Task: estimate the DD-PBE0 on HSE06 geometries result for C on Si's site next to C on Si's site in β-Si3N4 [P63/m] (charge -1, spin 1/2, about C1 symmetry, nucleus: Si with 4 N at 1.72 to 1.74 Å, 2.58 Å from the atom with the most spin) (remark: this charge is never the stable one; the isotropic part lacks core polarization).
Answer: isotropic hyperfine interaction with the ²⁹Si nucleus -81.0 MHz and anisotropic part b of the silicon-29 hyperfine interaction (where A∥ = a + 2b) -4.40 MHz

Task: estimate the DD-PBE0 on HSE06 geometries result for an oxygen–silicon divacancy in quartz (silica) [No. 154] (charge +1, spin 1/2, about C1 symmetry, nucleus: Si with 4 O at 1.60 to 1.64 Å, 4.33 Å from the atom with the most spin) (remark: this charge is never the stable one; the isotropic part lacks core polarization).
Answer: isotropic hyperfine interaction with the ²⁹Si nucleus 1.21 MHz and anisotropic part b of the silicon-29 hyperfine interaction (where A∥ = a + 2b) -0.27 MHz

Q: What does hybrid DFT (HSE06) give for a substitutional copper impurity in diamond cubic silicon (charge 0, spin 1/2, about Cs symmetry, nucleus: Si with 3 Si at 2.32 to 2.39 Å and 1 Cu at 2.33 Å, 3.67 Å from the atom with the most spin) (remark: not the lowest state that a search found; not HSE06's ground state; may be spin-contaminated; sensitive to the k-mesh; rough, as it's sensitive to the k-mesh; the isotropic part lacks core polarization)?
A: The isotropic hyperfine interaction with the ²⁹Si nucleus is 103 MHz and the anisotropic part b of the silicon-29 hyperfine interaction (where A∥ = a + 2b) is 20.8 MHz.

Task: estimate the DD-PBE0 on HSE06 geometries result for a silicon vacancy in zinc blende Si₀.₅Ge₀.₅ (an ordered alloy, charge +1, spin 1/2, about C3v symmetry, nucleus: Si with 4 Ge at 2.40 to 2.43 Å, 5.95 Å from the atom with the most spin, mean of 3 alike) (remark: sensitive to the k-mesh; the isotropic part lacks core polarization).
Answer: isotropic hyperfine interaction with the ²⁹Si nucleus -9.19 MHz and anisotropic part b of the silicon-29 hyperfine interaction (where A∥ = a + 2b) -3.21 MHz

Task: estimate the PBEsol on HSE06 geometries result for boron substituting for carbon complexed with interstitial carbon in 4H-silicon carbide (4H polytype, charge 0, spin 1/2, on the quasi-cubic site of C, about Cs symmetry, nucleus: Si with 3 C at 1.86 to 1.87 Å and 1 B at 1.87 Å, 2.88 Å from the atom with the most spin) (remark: this charge is never the stable one; the isotropic part lacks core polarization).
Answer: isotropic hyperfine interaction with the ²⁹Si nucleus -124 MHz and anisotropic part b of the silicon-29 hyperfine interaction (where A∥ = a + 2b) -12.1 MHz

Q: What does hybrid DFT (HSE06) give for a vacancy of O next to a vacancy of Si in Si2N2O [Cmc21] (charge 0, spin 1, about C1 symmetry, nucleus: Si with 1 O at 1.63 Å and 3 N at 1.69 to 1.74 Å, 1.69 Å from the atom with the most spin, the higher in isotropic coupling's size of 2 such) (remark: the ground state is unsure; the isotropic part lacks core polarization)?
A: The isotropic hyperfine interaction with the ²⁹Si nucleus is 15.6 MHz and the anisotropic part b of the silicon-29 hyperfine interaction (where A∥ = a + 2b) is -1.04 MHz.

Task: estimate the r2SCAN on HSE06 geometries result for silicon substituting for nitrogen in wurtzite gallium nitride (charge 0, spin 1/2, about C1 symmetry, nucleus: Si with 4 Ga at 2.22 to 2.31 Å, part of the defect and with the most spin) (remark: the isotropic part lacks core polarization).
Answer: isotropic hyperfine interaction with the ²⁹Si nucleus -29.7 MHz and anisotropic part b of the silicon-29 hyperfine interaction (where A∥ = a + 2b) -59.4 MHz